DFT results

Q: What does r2SCAN+rVV10 give for a metal-ferroelectric-metal stack of (001)-oriented P4mm PbTiO3 and Pt(001) electrodes at zero bias (17 cation planes thick, ending in PbO, fcc Pt strained to fit the film, abrupt single-domain model, with Ca in place of all the outermost cations at its top interface) (remark: not checked against measurements)?
A: The energy difference between the polarities (polarized up minus down) is 0.85 J/m².